rev-vdW-DF2 predicts that GeCl<sub>2</sub>Br<sub>2</sub> [C2/c] (at 3 GPa) has an average volume per atom of 26 Å³ per atom. GGA-PBEsol gives ZnTeSe<sub>4</sub> [P2/c] an average volume per atom of 27 Å³ per atom.